Computed values

monoclinic GaAlIn2N3As (Cm, #8) by r²SCAN => mean distance from Ga to its 3 nearest neighbours 1.999 Å, mean distance from Al to its 3 nearest neighbours 1.951 Å